Simulation summary

rocksalt MgO, lithium replacing magnesium next to sodium replacing magnesium, charge 0, spin 1, about C2v symmetry, nucleus: Mg with 6 O at 2.02 to 2.14 Å, 2.14 Å from the atom with the most spin, mean of 2 alike / PBEsol on HSE06 geometries (remark: HSE06, which gave the structure, may spread the hole too far) / ²⁵Mg quadrupolar coupling constant CQ 0.75 MHz / N↑ − N↓ in the atom's Voronoi cell 0.003 electrons